cubic ScNiAs (F4̄3m), -1.5% biaxial strain in the (001) plane, other dimensions held; r2SCAN; computed Eg (direct) 1.397 eV
monoclinic Ta₃Nb₃As₃SbP₂ (C2); r2SCAN; formation energy from the elements -0.68 eV per atom
rhombohedral InAl₃Sb₃As (R3m); PBEsol; formation energy from the elements -0.14 eV per atom
monoclinic PbMnBr₂I₂ (C2/m); DD-PBE0; largest atomic spin magnetic moment 4.627 Bohr magnetons
tetragonal SrGa₃Al₄ (P4/mmm); HSE06; bulk modulus B 62 GPa
monoclinic lanthanum dititanate (La₂Ti₂O₇) (C2/m); vdW-DF3-opt2 (remark: doubtful); mh* (harmonic average over directions) 1.572 m_e
trigonal SrCdZn₂Si₂ (P3̄m1); optB86b-vdW; formation energy from the elements -0.13 eV per atom
monoclinic SnGe (C2/m), at 2 GPa; AM05; average DOS within approximately ±0.2 eV of the Fermi level 0.027 states/eV per atom
tetragonal ZrRuPdGa (I4̄m2); HSE06; computed E_gap 0.00 eV
cubic TiPd₃Si₈ (Pm3̄m); HSE06 (remark: without LO-TO splitting); highest phonon wavenumber at q = 0 (without LO–TO splitting) 383 cm⁻¹
W2V4C5Si (P3m1); AM05; average DOS within approximately ±0.4 eV of the Fermi level 0.654 states/eV per atom
monoclinic Ta₄C₂Se₂TeS (Cm); rVV10; bulk modulus B 65 GPa
trigonal CsKHgF₆ (P3m1); HSE06 (remark: doubtful: the average over energy may be far from the value at the Fermi level itself, and can even change the other way); average DOS within approximately ±0.2 eV of the Fermi level 0.879 states/eV per atom
orthorhombic TiPdAg₂ (Pmmn); PBEsol; formation energy from the elements -0.23 eV per atom
tetragonal NiPt₅Co₂ (I4/mmm); LDA (VWN) (remark: doubtful: it includes the strain energy of another functional's geometry); mixing energy relative to Ni₃Co and Pt₃Co in the Pm3̄m structure -4.963 meV/atom
cubic NbCo₄Ag (F4̄3m); PBEsol; average DOS within approximately ±0.2 eV of the Fermi level 1.410 states/eV per atom; spin polarization near the Fermi level -57.62 %; G_Hill 96.27 GPa; polycrystalline Young's modulus (Hill) 251.0 GPa; stiffness matrix element C11 326.7 GPa; stiffness matrix element C12 156.1 GPa
Si4GeSn3 (Cmm2), +1.5% biaxial strain in the (001) plane; TPSS; average DOS within approximately ±0.2 eV of the Fermi level 0.025 states/eV per atom
monoclinic Li₃AgSn₂O₆ (P2₁); HSE06; computed Eg (direct) 1.925 eV
tetragonal Sc₃PtNi₂ (P4/mmm); MACE-MPA-0 (machine-learned potential); G_Hill 44.00 GPa; polycrystalline Young's modulus (Hill) 117.1 GPa; stiffness matrix element C11 169.4 GPa; stiffness matrix element C12 83.78 GPa; stiffness matrix element C13 87.91 GPa; stiffness matrix element C33 179.8 GPa
trigonal NbZr₂SiC₄ (P3m1); MACE-MPA-0 (machine-learned potential); formation energy from the elements -0.02 eV per atom
orthorhombic GeIBr (Pmn2₁); HISS+SOC; computed E_gap 2.35 eV
cubic Sc₂ZnIn (Fm3̄m); HSE06; volume per atom 20.7 A^3/atom
orthorhombic TiNbRu₃Ga (Amm2); HSE06; formation energy from the elements -0.78 eV per atom
orthorhombic V₄WRu (Cmmm); PET-MAD-S 1.6 (machine-learned potential) (remark: without LO-TO splitting); highest phonon wavenumber at q = 0 (without LO–TO splitting) 339 cm⁻¹